Crystal & Symmetry & Method & Electric field gradient (EFG) Vzz at antimony nuclei [×10²¹ V/m²] & Sb quadrupolar asymmetry parameter ηQ & Sb NQCC (absolute value) [MHz] & max. NQR freq. (Sb) [MHz] & Electric field gradient (EFG) Vzz at phosphorus nuclei [×10²¹ V/m²] & P quadrupolar asymmetry parameter ηQ \\
\hline
Y6SbP2S3 & C2/m, #12 & r²SCAN & 1.32 & 0.64 & 17.4 & 4.88 & 0.72 & 0.23 \\